First-principles data

formula	symmetry	system	theory	remark	result
Al₂B₃P₄As	R3m	-	HISS	-	calculated lowest direct bandgap 2.699 eV
(112̄0)-oriented AuAgBa₂As₂ surface	P6̄m2	9.1 Å thick	DFT (PBEsol)	-	electron affinity (EA) 3.01 eV
SnAl₅Sr₅	P6̄m2	-	SCAN+rVV10	doubtful	DOS near EF (about ±0.4 eV) 0.365 states/eV per atom
K2NiF4-type C2S	-	Ca-site Ni, dopant: Ni, 25%	PBEsol+DMFT	-	highest long-lived on-site d-electron moment in the paramagnetic (PM) phase 1.894 μB; largest instantaneous d-shell moment m_inst 1.925 μB
(001)-oriented perovskite CrInO₃ surface	-	7.7 Å thick	r2SCAN meta-GGA	not the ground state	surface energy σ 1.73 J/m^2
TiIrCuAl	F-43m	neutral Cu-on-Al antisite, 32-atom cell, from the pure elements	r²SCAN+SOC	-	E_form 1.64 eV
Ta₂MnF₁₂	P1̄	ultrathin sheet, 1 monolayer	r²SCAN+rVV10	-	average nearest-neighbor distance ⟨dNN⟩ 1.915 Å; out-of-plane distance between the outermost atoms 7.559 Å; unit-cell parameter a 4.977 Å; lattice parameter b 5.469 Å
MnCr₃O₈	Cm	-	r2SCAN meta-GGA	-	magnetic moment 0.75 Bohr magnetons per atom
ordered Ba₀.₅Sr₀.₂₅Ca₀.₂₅	P4mm	-	HSE06 hybrid DFT	-	DOS near EF (about ±0.4 eV) 1.093 states/eV per atom
RhMn₃La₂P₄	P4̄m2	neutral antisite Rh on the Mn sublattice (site 3 of 3), 30-atom host supercell	r2SCAN meta-GGA	-	average outward relaxation of the first-neighbor shell around the defect 0.097 Å; max. displacement of host atoms 0.326 Å
Sn₇Au₂Ni₄	C2/m	-	DFT (PBEsol)	without LO-TO splitting	maximum zone-center phonon frequency (no LO-TO splitting) 231 1/cm
Y₂C₃N₆	C2/m	-	PET-OMAD-S (machine-learned potential)	-	Voigt–Reuss–Hill shear modulus 44.73 GPa; E_Hill 117.5 GPa; Poisson's ratio (Hill) 0.313
ilmenite-type zinc metagermanate	-	Zn-site Re, sublattice concentration 1/8	r2SCAN meta-GGA	-	ΔE_sub 5.19 eV
InSeO₃F	P1̄	-	DFT (PBEsol)	-	calculated lowest direct bandgap 3.658 eV
SnV₅	Cmmm	-	PET-OMAD-S (machine-learned potential)	-	bulk modulus 165 GPa
HfAgLiBa₂S₅	P1̄	-	DFT (PBEsol)	-	harmonic average of the effective mass of holes over crystal directions 0.688 m_0
ThKRb₃Se₄	P1	-	HSE06 hybrid DFT	-	enthalpy of formation -1.50 eV per atom
(100)-oriented ordered AlP₀.₈Sb₀.₂ surface	I4̄	17.7 Å thick	HISS+SOC	doubtful: it includes the strain energy of another functional's geometry	surface energy σ 1.56 J/m^2
Mg2Cd2SeTe3	Amm2	-	PBEsol+D3(BJ)	-	electron effective mass 0.12 m_0
orthorhombic LaTiO3	Pnma	-	GAM	-	DOS near EF (about ±0.4 eV) 0.832 states/eV per atom
AlTi₄CN₂	P6₃/mmc	-	r2SCAN meta-GGA	-	enthalpy of formation -1.42 eV per atom
Co2Ga2Ge	P-3m1	-	MACE-MPA-0 (machine-learned potential)	-	elastic stiffness c44 66.80 GPa; Poisson's ratio (Hill) 0.293; isotropic aggregate VP 5.296 km/s; speed of sound (shear waves, polycrystal) 2.863 km/s; Debye temperature ΘD from the average sound velocity 397.3 K
Sn₂CuNi₈Sb	Cm	neutral Cu monovacancy, 48-atom host supercell	HISS	-	DOS near EF (about ±0.4 eV) 0.382 states/eV per atom
(100)-oriented Cu₅Ru surface	C2/m	7.7 Å thick	optB88-vdW	doubtful: it includes the strain energy of another functional's geometry	surface energy σ 1.66 J/m^2